Simulation summary

1. gaseous SnBr3, name: tin tribromide: binary-encounter-Bethe (BEB) theory on G0W0 levels//ωB97X-D3(BJ) (remark: not checked against measurements) electron energy at the peak of the ionization cross section 58 eV
2. ZnO (P63mc) with Ti on 1.39% of the Zn sites (5.9×10²⁰ cm⁻³), periodic array of neutral dopants, at the undoped r2SCAN lattice, no spin-orbit coupling: r2SCAN (remark: not checked against measurements) Fermi level above the conduction band edge (undoped host with as many electrons in rigid bands) 1.216 eV, density of states at the Fermi level (undoped host with as many electrons in rigid bands) 2e+21 per eV per cm³
3. the reaction CH3Cl* → CH3* + Cl* on Al/Cu-terminated θ-CuAl2(101): rev-vdW-DF2 C-Cl distance in the transition state (breaking bond) 2.18 Å, magnitude of the transition state's imaginary frequency (rigid slab) 391 cm-1, net Bader charge on the adsorbate in the transition state -0.41 e, zero-point correction to the forward barrier -0.06 eV
4. migration of the H atom deeper into Ti at its (0001) surface, without tunnelling corrections, from the most favourable site in the first 2.15 Å below the surface to the most favourable one 2.15–4.3 Å deep, 1.9 H atoms/nm²: rev-vdW-DF2 + harmonic transition-state theory (remark: this method missed its lab check; magnetic, but relaxed without spin) log10 of the rate constant in s⁻¹ (200 °C) 8.4, log10 of the rate constant in s⁻¹ (300 °C) 9.2, log10 of the rate constant in s⁻¹ (400 °C) 9.8
5. CoSi in P213, B20 structure, in shear on (001) along [010], other stresses relaxed: r2SCAN lowest phonon frequency (of the zone-centre optical modes, negative if imaginary, at 15.8% shear strain) 4.37 THz
6. HfZrO4 (HZO) in Pc, Y-Mg pair (YHf–MgHf), polar orthorhombic phase, Hf and Zr in alternate (001) planes, charge 0, spin 1/2, about C1 symmetry, nucleus: Mg with 6 O at 1.98 to 2.32 Å, part of the defect, 3.04 Å from the atom with the most spin: DD-PBE0 on HSE06 geometries (remark: a lower, rearranged state exists; the isotropic part lacks core polarization) isotropic ²⁵Mg hyperfine coupling a 0.36 MHz, axial ²⁵Mg hyperfine coupling b (A∥ = a + 2b) -0.12 MHz
7. Y-doped tetragonal (P42/nmc) Hf0.5Zr0.5O2 with Y on 12.5% of cation sites and compensating vacancies on 3.12% of O sites, Hf14Zr14Y4O62 SQS supercell, one configuration, matched to the polar phase's (001) plane at +2% biaxial strain, own lowest-energy orientation: r2SCAN+rVV10 (remark: the tetragonal cell is distorted, and is tetragonal only on average) mean in-plane stress (positive if tensile) 7.7 GPa
8. the gas-phase ligand exchange Pt(MeCp)(CH3)3 + AlH3 → PtH(MeCp)(CH3)2 + AlH2(CH3): ωB97X-D3(BJ) reaction entropy at 298 K and 1 bar 32.5 J/(mol K)
9. C2H4 adsorbed on the AlCl-precovered (5.9 nm⁻²), Al/Rh-terminated RhAl(110) surface, in-plane cell area 1.01 nm²: rev-vdW-DF2 net Bader charge on the adsorbate -0.16 e, work function change on adsorption -0.07 eV, highest harmonic wavenumber of the adsorbate 3093 cm-1
10. bare β-Si3N4(0001), reaction AlMe2* → AlMe* + Me* (further dissociation; following AlMe3 → AlMe2* + Me*; the grafted Al is bonded to three N and one Si of the surface), in-plane supercell area of 1.50 nm²: r2SCAN+rVV10 (remark: a ligand had already left the adsorbed group, unlike in the equation; the starting fragment isn't quite the equation's) C-Si distance at the transition state (a bond that the reaction forms) 2.67 Å, Al-C distance at the transition state (a bond that the reaction breaks) 1.99 Å
11. amorphous Ga-Zn-O with Ga:Zn = 2:1, Ga atom (bonded to 4 O; 2.63 Å from the defect) at interstitial H (charge +1; as a hydroxyl; nearest metals Ga at 2.2 Å, Ga at 2.4 Å, Ga at 2.6 Å, Ga at 3.1 Å and Zn at 3.3 Å): r2SCAN (remark: not checked against measurements; a learned potential made the glass; without the cell's charged background, about 0.2 eV higher per unit of positive charge; with the core hole its sign may differ) initial-state Ga 1s binding-energy shift (relative to its element's mean in the defect-free film) -0.30 eV, initial-state Ga 1s binding-energy shift (relative to the same atom without the defect) 0.08 eV
12. rutile tin dioxide in P4_2/mnm, Ag atom occupying a Sn lattice site (AgSn), charge 0, spin 1/2, about C2h symmetry, nucleus: Sn with 6 O at 2.02 to 2.07 Å, 3.21 Å from the atom with the most spin, mean of 2 alike: HSE06 (remark: the isotropic part lacks core polarization) isotropic ¹¹⁹Sn hyperfine coupling a 168 MHz, axial ¹¹⁹Sn hyperfine coupling b (A∥ = a + 2b) -3.42 MHz
13. Ga_Si near the interface of the Si3N4-capped polar faces of Al0.25Ga0.75N, 2.8 Å into the amorphous Si3N4 from interface 2, the N face, (000-1), of Al0.25Ga0.75N against Si3N4, at a site bonded to 4 N: HSE06 (remark: one site in one model; a metastable level; not converged with the cell's size; this method missed its lab check) vertical level above valence band of Al0.25Ga0.75N (charge 0 to -1) 2.78 eV, relaxation energy after the vertical transition (charge 0 to -1) 1.29 eV, vertical level above valence band of Al0.25Ga0.75N (charge -1 to 0) 0.81 eV, relaxation energy after the vertical transition (charge -1 to 0) 0.68 eV, mass-weighted displacement ΔQ between the charge states (0/-1) 2.5 amu^½ Å
14. NbN (niobium nitride) in P-6m2, palladium impurity atoms dissolved, chemical potentials bounded by the elemental phases or spontaneous vacancy formation, competing compounds not considered: optB86b-vdW on r2SCAN geometries (remark: not checked against measurements) equilibrium activation energy of diffusion as an interstitial, from its most stable site (Nb-rich) 9.10 eV, equilibrium activation energy of diffusion as an interstitial, from its most stable site (N-rich) 11.77 eV
15. amorphous Ga-Zn-O with Ga:Zn = 1:1, O atom (bonded to 2 Ga and 1 Zn; 2.76 Å from the defect) at interstitial H (charge -1; as H on metal; nearest metals Ga at 1.6 Å, Zn at 1.7 Å, Zn at 2.7 Å, Ga at 2.7 Å and Ga at 3.2 Å): r2SCAN (remark: such values missed their lab check; a learned potential made the glass; usually not the lowest form at this charge; includes a lasting rearrangement of the glass) quadrupole coupling C_Q of ¹⁷O 5.57 MHz, field-gradient asymmetry η 0.61
16. SiO2(101) (α-cristobalite, 4.9 single silanols/nm²), reaction Sn-O-H* + SiH(NMe2)3 → Sn-O-SiH(NMe2)2* + HNMe2 (next cycle's ligand exchange; following O-H* + SnCl4 → O-SnCl3* + HCl and then O-SnCl3* + H2O → O-SnCl2(OH)* + HCl and then O-SnCl2(OH)* + H2O → O-SnCl(OH)2* + HCl and then O-SnCl(OH)2* + H2O → O-Sn(OH)3* + HCl; the grafted Sn is bonded to one O and one OH of the surface), in-plane supercell area of 1.63 nm²: RPBE//r2SCAN+rVV10 (remark: not checked against measurements; the starting surface has a lower form) reaction energy (from the separated reactants to the separated products) -0.69 eV, reaction energy (from the separated reactants to the separated products, at the best site found) -0.64 eV, reaction energy (from the separated reactants to the adsorbed products, before desorption) -0.47 eV, desorption energy of the gaseous product -0.22 eV
17. lone W ad-atom on Nb(100): transition-state theory on r2SCAN+rVV10 (remark: this method missed its lab check on barriers; the prefactor is assumed, and may be tenfold off) rate per path of exchange with a surface atom (25 °C) 5.2e-19 s⁻¹, rate per path of exchange with a surface atom (100 °C) 8e-13 s⁻¹, rate per path of exchange with a surface atom (250 °C) 9.2e-06 s⁻¹, rate per path of exchange with a surface atom (400 °C) 0.075 s⁻¹
18. Zn-site-doped ZnSe (F-43m) with 3.4×10²⁰ Ga atoms per cm³ (1.56% of that sublattice), periodically repeated neutral dopants, lattice constants fixed at the undoped r2SCAN values, no SOC: TASK on r2SCAN geometries (remark: not checked against measurements; its carriers are neither clearly free nor bound; the conduction band edge is ill-defined) shift on doping of the lowest level into which the conduction band edge splits (majority spin) -0.295 eV, spectral weight of the lowest level into which the conduction band edge splits (majority spin) 53 %, shift on doping of the second-lowest level into which the conduction band edge splits (majority spin) 0.219 eV, spectral weight of the second-lowest level into which the conduction band edge splits (majority spin) 46 %
19. MgO (magnesium oxide) in Fm-3m, vacancy-Na pair (VMg–NaMg), Q = -1, S = 1, pseudo-C2v symmetry: r2SCAN on HSE06 geometries net spin on all the Mg atoms -0.03 electrons, net spin on all the Na atoms 0.00 electrons, net spin on all the O atoms 2.03 electrons
20. indium and gadolinium co-doped AlN, hexagonal BN-like polymorph with planarity enforced, 16.7% and 16.7% of cation sites respectively, cell and ions relaxed to zero stress, single Al32In8Gd8N48 SQS cell: HSE06 on r2SCAN+rVV10 geometries (remark: not checked against measurements) energy relative to the wurtzite phase 282.8 meV per formula unit
21. gaseous V(NHMe)4, name: tetrakis(methylamido)vanadium: ωB97M-V//ωB97X-D3(BJ) V 3d share of the extra electron's orbital in the relaxed anion 65 %, N 2p share of the extra electron's orbital in the relaxed anion 28 %, root-mean-square radius of the extra electron's orbital in the relaxed anion 1.6 Å
22. amorphous In-Ga-O with In:Ga = 1:2, Ga atom (neighbours O at 1.87, 1.90, 1.93, 2.01 and 2.01 Å; nearest metal Ga at 2.80 Å; 2.31 Å from the defect) at interstitial H (charge +1; as a hydroxyl; nearest metals Ga at 2.3 Å, In at 2.7 Å, Ga at 3.1 Å, In at 3.3 Å and Ga at 3.3 Å): r2SCAN (remark: such values missed their lab check; a learned potential made the glass) quadrupole coupling C_Q of ⁷¹Ga -20.2 MHz, field-gradient asymmetry η 0.62
23. W_Hf substitutional defect near the interface of amorphous HfO2 on 1L WSe2, a-HfO2 side, 3.4 Å from interface 1, site with 6 O nearest neighbors: TASK (remark: one site in one model; the same calculation in HSE06 missed its lab check) transition level above valence band of monolayer WSe2 (+2/+1) 0.84 eV, transition level above valence band of monolayer WSe2 (+1/0) 1.24 eV
24. reaction between adsorbed Pt(acac)2 and one oxygen adatom on Pt(111) yielding surface-bound Pt(CH3C(O)CHC(CH2)O)(acac) and OH species, acac: acetylacetonate: rev-vdW-DF2 (remark: this method missed its lab check; the barrier may be too low, as DFT didn't follow the whole path) activation barrier from the separately adsorbed reactants 0.86 eV